We ran r²SCAN on a neutral Sn vacancy defect in Y-Ga-Sn compound Y5Ga2Sn in Fmmm, #69 (supercell size: 32 atoms) and found that its mean density of states in a window of roughly ±0.4 eV centred on E_F is 0.965 states/eV per atom.
We ran HSE on Ga on the B site in Sr2Pt6BSb in R-3m, #166 (1 of 4 replaced) (remark: doubtful) and found that its energy of substitution is 1.37 eV.
When a neutral Ge self-interstitial in Y8Ge3PS4 in R-3m, #166 (supercell size: 32 atoms) is calculated with r²SCAN, the mean density of states in a window of roughly ±0.4 eV centred on E_F is 0.224 states/eV per atom.
When ZnCdTe2 in P3m1 is calculated with r²SCAN, the unit-cell edge length a is 4.459 angstrom and the c-axis lattice parameter is 22.21 angstrom.
We ran GGA-PBEsol on the Hf-Nb-Zn compound Hf4NbZn5 in P4/mmm, #123 and found that its mean atomic volume is 17.0 Å³/atom.
When neutral H at an interstitial site in La2AsTe in R-3m, #166 (supercell size: 28 atoms) is calculated with r²SCAN, the largest displacement magnitude among host-lattice atoms is 0.154 angstrom.
When the (100) surface plane of Mo-Ru-Al compound MoRu4Al3 in I4/mmm, #139 (6.4-Å-thick slab) is calculated with GGA-PBEsol, the WF is 4.93 eV.
When a neutral Mo-on-Co antisite (site 2 of 2) in MoRu4Co3 in Cmm2 (32-atom cell) is calculated with GGA-PBEsol (remark: doubtful), the total spin moment per cell is 2.1 Bohr magnetons.
We ran HSE on the (11-20) surface plane of Ba-Sr-Pt compound BaSrPt in P3m1, #156 (8.8-Å-thick slab) (remark: doubtful: it includes the strain energy of another functional's geometry) and found that its surface energy per unit area is 0.51 J/m².
We ran HSE on the Au-Ag-Sn compound AuAg4Sn in Amm2, #38 (remark: doubtful: it includes the strain energy of another functional's geometry) and found that its heat of formation is -0.01 eV atom⁻¹.
We ran MACE-MPA-0 (machine-learned potential) on a neutral Te antisite on the S site in Pb6S2Se3Te in P-3m1, #164 (48-atom supercell, elemental reference states) and found that its defect formation enthalpy ΔH_f is 0.43 eV.
When the palladium iron telluride PdFeTe2 in P-3m1, #164 is calculated with r2SCAN+rVV10, the calculated electronic band gap is 0.00 eV.
When the (110) surface plane of Mn-Fe-Ni compound Mn4FeNi5 in C2/m, #12 (7.7-Å-thick slab) is calculated with LDA, the WF is 4.27 eV.
We ran PET-OMat-S (machine-learned potential) on the barium silver vanadium telluride BaAgVTe3 in P2_1/m, #11 and found that its incompressibility is 35 GPa.
When the (100) surface of TaNi5 in C2/m (15.2 Å film) is calculated with GGA-PBEsol, the WF is 4.78 eV.
We ran r²SCAN on the Ru-Sn-Pb compound Ru2Sn3Pb in Fmm2, #42 and found that its mass density is 10.53 g/cm3, its ⟨d_NN⟩ is 2.797 angstrom, its unit-cell edge length a is 5.814 angstrom, its unit-cell edge length b is 9.187 angstrom, its c-axis lattice parameter is 9.041 angstrom and its mean interatomic distance between tin and its 15 nearest neighbouring atoms is 3.256 angstrom.
When W on the Mo site in calcium molybdenum oxide CaMo2O4 in Imma, #74 (1 of 8 replaced) is calculated with r²SCAN, the total spin moment per cell is 0.000 Bohr magnetons and the maximum local spin moment is 1.749 Bohr magnetons.
We ran HISS on the (110) surface plane of Nb-Ru compound Nb5Ru in P4/mmm, #123 (4.5-Å-thick slab) and found that its WF is 4.43 eV.
When P on the In site in silver indium selenide (AgInSe2) in R-3m, #166 (1 of 7 replaced) is calculated with PET-OMat-S (machine-learned potential), the energy of substitution is 1.52 eV.
We ran HSE on a neutral Sb vacancy (9-fold site) in Zr2GaSb3 in P-4m2 (24-atom cell, from the pure elements) (remark: doubtful: it includes the strain energy of another functional's geometry) and found that its defect formation enthalpy ΔH_f is 2.96 eV.
When CaAu2AgZn2 in P-3m1 is calculated with GGA-PBEsol, the lowest optical-branch frequency at the BZ center (negative for an imaginary mode) is 59.55 cm-1.
We ran MS-B86bl on the (100) surface of SrRh2SiAs in I4mm (8.2 Å film) and found that its mean density of states in a window of roughly ±0.2 eV centred on E_F is 0.549 states/eV per atom.
We ran PET-OMat-S (machine-learned potential) on ordered Y2CoIn1.5Ga0.5 in Cm, #8 (remark: doubtful: the cell and its end members may not have kept one structure) and found that its mixing energy relative to Y2CoGa2 and Y2CoIn2 in the C2/m structure is 12.63 meV/atom.
We ran MACE-MPA-0 (machine-learned potential) on the (001) surface of FeNi2 in Cmcm (3.5 Å film) and found that its surface energy per unit area is 2.09 J/m².